Formula  Case  Method  Remark  P$_{min}$ (q = -2, E$_F$ at VBM), lowest principal value of the elastic dipole tensor P$_{ij}$ (P > 0 for expansion) [eV]  Middle of the three eigenvalues of the elastic dipole P, charge state q = -2, Fermi level pinned at the VBM, P > 0 for expansion [eV]  Maximum eigenvalue of the elastic dipole tensor P$_{ij}$ for q = -2 and E$_F$ = E$_{VBM}$ (positive = expansive) [eV]
alpha-Al$_2$O$_3$  F substitutional on O complexed with a F substitutional on O, lowest-energy configuration for each charge state  DD-r2SCAN  not checked against measurements  6.9  26.1  43.0